Computed values

binary-encounter-Bethe (BEB) theory on Hartree-Fock orbitals with an ωB97M-V threshold gives gaseous Ga(CF3)2 (name: bis(trifluoromethyl)gallium) (remark: not checked against measurements) a maximum of the total ionization cross section σ<sub>ion</sub>(E) for electron collisions of 10.9 Å² and an electron kinetic energy at the ionisation cross-section peak (E<sub>peak</sub>) of 118 eV.
binary-encounter-Bethe (BEB) theory on Hartree-Fock orbitals with an ωB97M-V threshold gives gaseous Y(EtCp) (name: (ethylcyclopentadienyl)yttrium) (remark: not checked against measurements; Hartree-Fock's electronic state may differ from DFT's; a ground state's spin is unsure) a maximum of the total ionization cross section σ<sub>ion</sub>(E) for electron collisions of 21.8 Å² and an electron kinetic energy at the ionisation cross-section peak (E<sub>peak</sub>) of 64 eV.